Simulation summary

compound & space group & system & theory & result & experiment \\
\hline
Cu$_{2}$O$_{2}$Pb & C2/c, no. 15 & - & DFT (PBEsol) & electron effective mass 0.39 mₑ & - \\
Bi$_{2}$InSbSe$_{6}$ & - & 2D form & PBE+D4 & electron effective mass 0.17 mₑ & - \\
fcc indium & - & - & revPBE & electronic DOS in a window of about ±0.2 eV centered on the Fermi energy 0.468 states/eV per atom; mean Fermi speed 13.93 10⁵ m/s & - \\
N$_{6}$Nb$_{5}$Ta & R32, no. 155 & under an applied pressure of 6 GPa & DFT (PBE) & ΔV/V -1.808 % & - \\
C$_{5}$TaTi$_{4}$ & I4/mmm, no. 139 & (100) in-plane biaxial strain of +1.6%, no out-of-plane cell relaxation & DFT (PBE) & mean nearest-neighbor separation 2.179 Å; shortest bond length from Ti to its first coordination sphere 2.150 Å; longest Ti bond length in the first coordination shell 2.285 Å & - \\
Co$_{10}$CuNi & P3m1, no. 156 & -1.6% (0001) biaxial strain & EAM (force field) & volume per atom 10.9 Å³/atom & - \\
layered perovskite distrontium ruthenate & - & - & DFT (PBE) & electronic DOS in a window of about ±0.2 eV centered on the Fermi energy 0.483 states/eV per atom; spin polarization near the Fermi level 11.33 %; largest local magnetic moment (spin contribution) 0.208 μB & - \\
CrGeTe3 & R-3 & on the lattice of CrSiTe3 & r2SCANh & computed bandgap 0.79 eV & unstrained CrGeTe3 (R-3): band gap 0.6 eV (indirect, approximate) \\